Simulation summary

Task: estimate the HSE06 (relaxed in HSE06) + transition-state theory with r2SCAN prefactors result for interstitial H in amorphous In-Al-Zn oxide (In:Al:Zn = 3:1:2) (154-atom sample no. 5) (remark: a learned potential made the glass; the activation energy is too high, to judge by measurements on In-Ga-Zn oxides).
Answer: log D (base 10, D in cm²/s) for the +1 charge state at 100 °C -17.6, log D (base 10, D in cm²/s) for the +1 charge state at 200 °C -14.3, log D (base 10, D in cm²/s) for the +1 charge state at 300 °C -12.1 and log D (base 10, D in cm²/s) for the +1 charge state at 400 °C -10.6